{"compound": "Si(110), with one H on each top Si atom, after replacing 0.8 H per nm² by I", "system": "reaction H(surface) + HI(g) → I(surface) + H2(g), 1.25 nm² cell", "method": "HSE06//r2SCAN+rVV10", "remark": "r2SCAN+rVV10 missed its lab check on metals", "mean reaction energy (from zero up to this coverage) [eV]": -0.63}